Simulation summary

Task: estimate the VASP (HSE06 single points, Freysoldt) result for an uncomplexed silicon point defect in HfO₂ with μ(O) at −1.8 eV relative to its reference.
Answer: structural relaxation energy associated with the first electron 2.01 eV, optical trap energy of the first electron 2.79 eV, effective correlation energy U 0.272 eV and binding energy (BE) 0.000 eV